First-principles data

hexagonal BN, Si_B-H_i pair, C3v-symmetric defect of charge 0, computed at the measured unit-cell dimensions; HSE06 hybrid DFT; H-Si bond distance at the defect site 1.440 Å
alpha-GaN, Si_Ga-H_i pair, Cs-symmetric defect, net charge 0; RPBE at r2SCAN's lattice; H-Si bond distance at the defect site 1.597 Å